Computed values

With r2SCAN+rVV10, we obtain for GaNaI2 [P4/mmm] an electron effective mass for density of states calculations of 0.51 m_e, a CB effective density of states at room temperature of 9e+18 cm^-3, a gap to the next-higher conduction band of 0.18 eV, a hole effective mass m_h* of 0.23 m_e, an effective hole mass for density of states calculations of 0.35 m_e and an effective density of states for holes at room temperature of 5.2e+18 cm^-3.

Calculations on K2GeSe4 [P21/c] with r2SCAN+rVV10 yield an electron effective mass for density of states calculations of 6.0 m_e, a CB effective density of states at room temperature of 3.7e+20 cm^-3, a gap to the next-higher conduction band of 0.00 eV, a hole effective mass m_h* of 3.6 m_e, an effective hole mass for density of states calculations of 4.9 m_e and an effective density of states for holes at room temperature of 2.7e+20 cm^-3.

With r²SCAN, we obtain for CsCr3S5 [C2/m] an electron effective mass for density of states calculations of 2.8 m_e, a CB effective density of states at room temperature of 1.2e+20 cm^-3, a splitting between the lowest CB and the next like-spin CB of 0.13 eV, an energy separation to the opposite-spin conduction band minimum of 0.06 eV, a hole effective mass m_h* of 3.1 m_e and an effective hole mass for density of states calculations of 3.9 m_e.

Calculations on AcHIBr [R3m] with r2SCAN+rVV10 yield an electron effective mass for density of states calculations of 0.70 m_e, a CB effective density of states at room temperature of 1.5e+19 cm^-3, a gap to the next-higher conduction band of 0.44 eV, a hole effective mass m_h* of 1.8 m_e, an effective hole mass for density of states calculations of 6.7 m_e and an effective density of states for holes at room temperature of 4.3e+20 cm^-3.